Computed values

| Compound | Space group | Functional | Formation energy from the elements [eV atom⁻¹] |
|---|---|---|---|
| VCo | Pm-3m | DFT-r2SCAN | -0.15 |